tetragonal MgPt₂Be in No. 123 by r2SCAN => magnetic moment per atom 0.00 μ_B/atom
tetragonal Ba₄PtHg₃ in No. 123 by r2SCAN+rVV10 => magnetic moment per atom 0.00 μ_B/atom
orthorhombic Rb₂TiO₃ in No. 64 by r2SCAN+rVV10 => magnetic moment per atom 0.00 μ_B/atom
TiN by PBEsol => magnetic moment per atom 0.00 μ_B/atom
tetragonal Li₅Sc₃ in No. 123 by r2SCAN => magnetic moment per atom 0.00 μ_B/atom
rhombohedral Th₃N₄ in No. 166 by r2SCAN+rVV10 => magnetic moment per atom 0.00 μ_B/atom
CsGeF3 in R3m by HSE06 => magnetic moment per atom 0.00 μ_B/atom
orthorhombic LiBeSb in No. 62 by r2SCAN+rVV10 => magnetic moment per atom 0.00 μ_B/atom
PON in P32 by HSE06 => magnetic moment per atom 0.00 μ_B/atom
Rh2Be in I4/mcm by PBEsol => magnetic moment per atom 0.00 μ_B/atom
monoclinic Pb₄OSe₃ in No. 11 by r2SCAN+rVV10 => magnetic moment per atom 0.00 μ_B/atom
monoclinic GaAsP₂O₈ in No. 5 by r2SCAN => magnetic moment per atom 0.00 μ_B/atom
tetragonal SrSiN₂ in No. 122 by r2SCAN+rVV10 => magnetic moment per atom 0.00 μ_B/atom
orthorhombic KTi₃TaO₉ in No. 31 by r2SCAN => magnetic moment per atom 0.00 μ_B/atom
trigonal MgGa₂S₄ in No. 164 by optB86b-vdW => magnetic moment per atom 0.00 μ_B/atom
rhombohedral TiVB₂P in No. 160 by r2SCAN => magnetic moment per atom 0.00 μ_B/atom